one O2 molecule on unsupported graphene with a divacancy whose 4 dangling-bond sites are occupied by O in place of C, physisorbed by RPBE-D3(0) on r2SCAN+rVV10 geometries → magnetic moment from the integrated net spin density 1.96 Bohr magnetons
interstitial H near the interface of nitrided SiO2 on Si0.75Ge0.25(110) strained to Si, depth of 5.1 Å in amorphous SiO2 from interface 2, 1 O neighbor(s) in charge state +1, 1 Si neighbor(s) in charge state -1 by HSE06 hybrid DFT (remark: one site in one model; its depth differs with its charge) → total spin magnetization in charge state +1 0.00 Bohr magnetons, d_min of the H atom (bond to O, q = +1) 0.985 angstrom, IAO charge of the H atom, charge state +1 0.44 e